We ran r2SCAN meta-GGA on Mn₆Ga₅Al (Cmmm) and found that its DOS(E_F) is 0.32 per eV per atom.
When Sc₃₉N₃₄ (P3̄m1) is calculated with r2SCAN meta-GGA, the DOS(E_F) is 0.16 per eV per atom.
When Mg₃Rh₃Sb (R3̄m) is calculated with r2SCAN meta-GGA, the DOS(E_F) is 0.46 per eV per atom.
When Y3PdPt8 (R3m) is calculated with r2SCAN meta-GGA, the DOS(E_F) is 0.76 per eV per atom.
When La₄MgNi (F4̄3m) is calculated with r2SCAN meta-GGA, the DOS(E_F) is 0.95 per eV per atom.
When Ti₆CuSe₂ (P6̄2m) is calculated with r2SCAN meta-GGA, the DOS(E_F) is 0.54 per eV per atom.
We ran r2SCAN meta-GGA on La2PtGa10 (I4/mmm) and found that its DOS(E_F) is 0.21 per eV per atom.
When hcp Li (P63/mmc) is calculated with r2SCAN meta-GGA, the DOS(E_F) is 0.46 per eV per atom.
We ran r2SCAN meta-GGA on LaYAu₄ (P4/mmm) and found that its DOS(E_F) is 0.45 per eV per atom.
We ran r2SCAN+U on Ba₂Cu₂FeO₆ (C2/m) and found that its DOS(E_F) is 0.22 per eV per atom.
When Hf3MoAl8 (R3m) is calculated with r2SCAN meta-GGA, the DOS(E_F) is 0.38 per eV per atom.
We ran r2SCAN meta-GGA on Nb10Sn7 (P-31m) and found that its DOS(E_F) is 0.67 per eV per atom.
We ran r2SCAN meta-GGA on HfRh₄Zn₂In (P4/mmm) and found that its DOS(E_F) is 0.18 per eV per atom.
When SrIrZnSn (R3m) is calculated with r2SCAN meta-GGA, the DOS(E_F) is 0.25 per eV per atom.
When Ca2SbS (R-3m) is calculated with r2SCAN+rVV10, the DOS(E_F) is 0.37 per eV per atom.
When V₁₂CuGa₃ (Pmmm) is calculated with r2SCAN meta-GGA, the DOS(E_F) is 0.98 per eV per atom.